Calculated properties

[Tersoff (force field)] SiGe7 (space group R3): ΔE_mix vs. Ia-3 Si and Ia-3 Ge = 3.708 meV per atom
[PBEsol] SiGe (space group Iba2) (remark: doubtful: it includes the strain energy of another functional's geometry): ΔE_mix vs. Ia-3 Si and Ia-3 Ge = 21.15 meV per atom